Task: estimate the DFT-HSE06 result for the (100) surface of tetragonal PtRh$_2$Ru [I4/mmm] (5.7 Å thick layer).
Answer: electronic density of states near the Fermi level (within about 0.2 eV) 0.865 states/eV per atom

Q: What does DFT-r2SCAN give for the (101) surface of tetragonal Ga$_3$NbTi$_4$ [I4/mcm] (6.7 Å thick layer)?
A: The electronic density of states near the Fermi level (within about 0.2 eV) is 0.815 states/eV per atom, the spin polarization near E$_F$ is 5.39 % and the maximum local spin moment is 1.102 Bohr magnetons.

Q: What does HISS give for tetragonal GaPtSi [P4/nmm]?
A: The electronic density of states near the Fermi level (within about 0.2 eV) is 0.299 states/eV per atom.

Task: estimate the DFT-r2SCAN result for the (10$\bar{1}$1) surface of rhombohedral AgCu$_2$Sn$_4$ [R$\bar{3}$m] (7.4 Å thick layer).
Answer: electronic density of states near the Fermi level (within about 0.2 eV) 0.387 states/eV per atom

Q: What does DFT (LDA) give for MnIr2Ni6 [P-1] (remark: not the ground state)?
A: The electronic density of states near the Fermi level (within about 0.2 eV) is 1.682 states/eV per atom, the spin polarization near E$_F$ is 11.76 % and the maximum local spin moment is 2.539 Bohr magnetons.

Task: estimate the DFT-PBEsol result for the (010) surface of monoclinic As$_6$Ca$_3$HfSc$_2$ [C2/m] (5.9 Å thick layer).
Answer: electronic density of states near the Fermi level (within about 0.2 eV) 0.535 states/eV per atom

Task: estimate the DFT-PBEsol result for tetragonal Co$_4$GaSc$_5$ [P4/mmm].
Answer: electronic density of states near the Fermi level (within about 0.2 eV) 0.508 states/eV per atom, spin polarization near E$_F$ 26.01 %, Hill-averaged shear modulus G$_H$ 54.77 GPa, Hill-averaged Young's modulus 141.7 GPa, single-crystal elastic constant C11 183.2 GPa and single-crystal elastic constant C12 74.93 GPa

Task: estimate the TM result for hexagonal B$_6$V$_2$W [P6/mmm] (remark: doubtful).
Answer: electronic density of states near the Fermi level (within about 0.2 eV) 0.411 states/eV per atom

Q: What does DFT-r2SCAN give for the (110) surface of orthorhombic PdZn$_5$ [Amm2] (3.5 Å thick layer) (remark: doubtful)?
A: The electronic density of states near the Fermi level (within about 0.2 eV) is 0.353 states/eV per atom.

Q: What does DFT-r2SCAN give for Zr2Al3 [Fdd2]?
A: The electronic density of states near the Fermi level (within about 0.2 eV) is 0.519 states/eV per atom.

Task: estimate the r²SCAN+rVV10 result for the (100) surface of ZrCoPt2 [I4/mmm] (3.9 Å film).
Answer: electronic density of states near the Fermi level (within about 0.2 eV) 0.871 states/eV per atom and maximum local spin moment 2.003 Bohr magnetons

Task: estimate the DFT-r2SCAN result for the (11-20) surface of BaIrIn2 [R3m] (7.0 Å film).
Answer: electronic density of states near the Fermi level (within about 0.2 eV) 0.402 states/eV per atom